Simulation summary

r2SCAN on HSE06 geometries gives the v_O-Nb_Hf associate in monoclinic HfO2 (charge +2, spin 1/2, on the O site with 3 Hf at a mean 2.08 Å, about C1 symmetry, nucleus: Nb with 6 O at 1.92 to 2.24 Å, part of the defect and with the most spin) (remark: not checked against measurements) a ⁹³Nb quadrupole coupling constant e²Qq/h of 77.1 MHz.